DFT results

Within DFT-r2SCAN, NbRhIrGa in I-4m2 is found to have a field gradient Vzz (Ir) of -3.06 ×10²¹ V/m², a field gradient's asymmetry (Ir) of 0.00, a quadrupole coupling size (Ir) of 60.5 MHz and a highest NQR line (Ir) of 30.2 MHz.
V2CoPt2 in C2/m was studied in DFT-r2SCAN, where its field gradient Vzz (Pt) equals -3.81 ×10²¹ V/m² and its field gradient's asymmetry (Pt) equals 0.40.
monoclinic LuNbO4 in C2/m, monoclinic (at 300 K) was studied in DFT-r2SCAN, where its lattice thermal conductivity equals 4.9 W/(m K), its isotopically pure lattice thermal conductivity equals 4.9 W/(m K), its lattice thermal conductivity in 100 nm grains equals 4.1 W/(m K), its lattice thermal diffusivity equals 2.3 mm²/s and its heat capacity weighted anharmonic linewidth percent of frequency equals 3.3.
Within DFT-r2SCAN, orthorhombic AuHfSi in Pnma, orthorhombic is found to have a field gradient Vzz (Au) of 11.1 ×10²¹ V/m² and a field gradient's asymmetry (Au) of 0.41.
Cl replacing O (Cl_O) in trigonal As2CaO6 in P-31m, trigonal (in the growth that favours it most) was studied in r2SCAN with HSE06 band edges, where its formation energy with Fermi level at valence band top (charge +1) equals -0.81 eV.
Within DFT-r2SCAN, rhombohedral AgAuLaPd in R3m, rhombohedral is found to have a field gradient Vzz (Au) of 18.2 ×10²¹ V/m² and a field gradient's asymmetry (Au) of 0.00.
The 197Au Mössbauer spectrum of Sr2AuZn4Sn3 in P-4m2 was studied in DFT-r2SCAN, where its quadrupole splitting (Au) equals -0.81 mm/s, its field gradient Vzz (Au) equals -7.66 ×10²¹ V/m² and its field gradient's asymmetry (Au) equals 0.00.
rhombohedral Co2Fe6NiY3 in R-3m, rhombohedral was studied in r2SCAN+SOC, where its orbital moments (spins along c, Fe) equals 0.050 μB and its orbital moments (spins along a, Fe) equals 0.050 μB.
Within r2SCAN+rVV10 with HSE06 band edges, antisite Ba on the Bi sublattice (Ba_Bi) in monoclinic BaBi2O4 in C2/m, monoclinic (site 4i at 0.1 0 0.81) (remark: further charges may be stable) is found to have an emission width at 300 K (electron capture at charge 0) of 0.52 eV.
Sr2Ir2Zn3 in C2/m was studied in DFT-r2SCAN, where its quadrupole coupling size (Ir) equals 495 MHz and its highest NQR line (Ir) equals 260 MHz.
Within r2SCAN+SOC, trigonal AcIMnO6 in P312, trigonal is found to have a magnetic anisotropy constant of 0.018 MJ/m³ and a magnetic anisotropy energy of 0.015 meV per magnetic atom.
Within r2SCAN+U+rVV10 shifted to the HSE06 gap, monoclinic I6NbTi in C2/m, monoclinic is found to have a direct absorption at 589 nm of 5.8 per μm.